| formula | case | functional | remark | q (stable for all EF in the 4H-SiC gap) [e] |
|---|---|---|---|---|
| a C dangling bond (backed by three Si) with added H near the interface of SiO2 on the polar faces of 4H-SiC (model 2) | 0.9 Å into the 4H-SiC from interface 2, the C face, (000-1), of 4H-SiC against SiO2 | DFT-r2SCAN | one site in one model; shallow levels aren't counted; a lower structure may be missing | 0.00 |